tetragonal Ir$_4$ScY$_3$ [No. 123], neutral oxygen in an interstitial position, 32-atom supercell, referenced to the pure elements | MACE-MPA-0 (machine-learned potential) | formation energy -2.8 eV
Sn$_2$NbS$_6$, aluminum substitutional on tin in a sheet, sublattice concentration 1/8 | r²SCAN | work function 6.1 eV
hexagonal Ga$_6$Pd$_4$Ca [No. 187], gold substitutional on palladium (9-fold site), sublattice concentration 1/12 | rev-vdW-DF2 | density of states within about 0.4 eV of the Fermi level 0.350 states/eV per atom
tetragonal GaZn$_3$O$_4$ [No. 121], neutral oxygen monovacancy, cell size N$_{atoms}$ = 32 | GGA-PBEsol | density of states within about 0.4 eV of the Fermi level 0.106 states/eV per atom
monoclinic V$_2$CaO$_6$ [No. 15], (001) facet, d$_{slab}$ = 11.1 Å | r²SCAN | surface energy 0.6 J/m2
cubic HfSr$_6$O$_8$ [No. 225] | r²SCAN | formation energy -3.2 eV/atom
Cu2STe [P4mm], sheet, 1 layer | r2SCAN+D3(BJ) (remark: doubtful) | work function 6.3 eV
Ti3Ir2Ge3 [P-62m], Ga substituting for Ge, 1 in 9 | DFT-LDA (remark: doubtful: it includes the strain energy of another functional's geometry) | substitution energy 0.1 eV
tetragonal ordered Mg$_{0.5}$Cd$_{0.5}$S$_{0.5}$Se$_{0.5}$ [No. 123], (110) facet, d$_{slab}$ = 16.3 Å | HISS (remark: doubtful: this k-mesh is coarse for a metal) | electron affinity 4.4 eV
monoclinic Ti$_5$ZrC$_6$ [No. 12] | GGA-PBEsol | volume 10 Å³/atom
orthorhombic VAl$_2$O$_5$ [No. 63], (001) facet, d$_{slab}$ = 14.3 Å | PBEsol+DMFT | largest lasting moment of a d shell in the paramagnet 1.012 μB | largest instantaneous moment of a d shell 1.592 μB
CrInS$_3$, atomically thin sheet | vdW-DF-C09 | ionization potential 6.0 eV
AlB2-type MnB$_2$ [No. 191], zinc substitutional on manganese, sublattice concentration 1/8 | rVV10 (remark: doubtful: it includes the strain energy of another functional's geometry) | substitution energy 3.1 eV
tetragonal GaRu$_2$W [No. 123], (110) facet, d$_{slab}$ = 6.3 Å | HSE | work function 4.8 eV
Sc3SiSe2 [C2/c], neutral H interstitial, 36-atom cell | GGA-PBEsol | density of states within about 0.4 eV of the Fermi level 0.328 states/eV per atom
tetragonal SnPb$_4$SeTe$_4$ [No. 107], (110) facet, d$_{slab}$ = 12.7 Å | HISS | theoretical band gap 1.3 eV
triclinic ordered AgAl$_{0.5}$Ga$_{0.5}$S$_{0.5}$Se$_{1.5}$ [No. 1] | mBJ | median energy of the optical transitions 6.274 eV
cubic Al$_{16}$Ru$_7$Ti$_6$ [No. 225] | HSE | density of states within about 0.4 eV of the Fermi level 0.556 states/eV per atom
ZnK3F6 [I4/m], neutral F self-interstitial, simulation box of 30 atoms | HISS | density of states within about 0.4 eV of the Fermi level 0.336 states/eV per atom
Hf3TiSe8 [P2/m], sheet, 2 layers | HSEsol (remark: doubtful: this k-mesh is coarse for a metal) | ionization potential 5.9 eV
trigonal InTiHfN [No. 164], (11$\bar{2}$0) facet, d$_{slab}$ = 7.9 Å | GGA-PBEsol | work function 3.5 eV
orthorhombic Ta$_7$YSe$_4$ [No. 38], middle pair | r2SCAN+D3(BJ) (remark: doubtful) | interaction energy of the pair (negative for attraction) 0.131 eV
hexagonal Pd$_3$Ta [No. 194], (0001) facet, d$_{slab}$ = 11.5 Å | r2SCAN+SOC | work function 4.8 eV
AuCu3-type GaPu$_3$, (111) facet, d$_{slab}$ = 7.7 Å | EV93 (remark: not the ground state) | density of states within about 0.2 eV of the Fermi level 3.030 states/eV per atom | spin polarisation near the Fermi level 83.12 % | largest spin moment on one atom 5.729 μB